- CuAlP₂Se₆ monolayer with the CuInP₂S₆ prototype structure, relaxed from a polar start, dipole pointing up: PBEsol with spin-orbit coupling (remark: not checked against measurements; another form is lower than the polar one) computed band gap 1.35 eV
- polar o-Hf₀.₅Zr₀.₅O₂ with 3.12% of the cations replaced by Ba and 1.56% of the O sites left vacant as compensation, +2% biaxial strain relative to the polar phase's (111) plane, lowest-energy orientation for this phase, one Zr₁₆Hf₁₅BaO₆₃ SQS cell: HSE06 on r2SCAN+rVV10 geometries (remark: not checked against measurements) computed band gap (counting any defect levels) 5.37 eV